Simulation summary

Formula  Case  Functional  Remark  Shift of the vacuum level from the unmodified surface (against the potential deep in the slab) [eV]
initially unpassivated GaAs(110) with hydrogen adsorbed to an areal density of 11.8 atoms/nm²  cell area 1.35 nm²  RPBE//r2SCAN+rVV10  a rebuilt layer, which a real surface needn't reach; r2SCAN+rVV10 missed its lab check on level shifts  0.28